{"compound": "Cu5S4", "space_group": "I-42m", "method": "r2SCAN+rVV10", "energy of formation [eV per atom]": -0.27}
{"compound": "ScTaO4", "space_group": "#109", "method": "HSE06 hybrid DFT", "calculated least direct gap [eV]": 5.12}